MS2 run on Ba₄MgZn₃Ge₄ (I4̄2m, No. 121) (remark: doubtful: it includes the strain energy of another functional's geometry) finished: E_form = -0.51 eV/atom
hybrid DFT (HSE06) run on ScCdPt₄ (F4̄3m, No. 216) finished: computed energy gap = 0.00 eV